DFT results

- orthorhombic CuNCO (Cmcm, #63): rVV10 (remark: without LO-TO splitting) highest zone-center phonon frequency 2071 cm⁻¹